DFT results

amorphous In-Ga-Zn-O (In:Ga:Zn = 1:3:2), O atom (bonded to 1 Ga and 2 Zn; 3.11 Å from the defect) at an O vacancy (charge 0; the missing O was bonded to 1 In and 3 Ga; nearest metals Ga at 1.4 Å, Ga at 1.5 Å, Ga at 2.4 Å, In at 2.4 Å and Ga at 3.2 Å) by LAK on r2SCAN geometries (remark: such values missed their lab check; a learned potential made the glass) => ¹⁷O quadrupolar coupling constant C_Q 1.83 MHz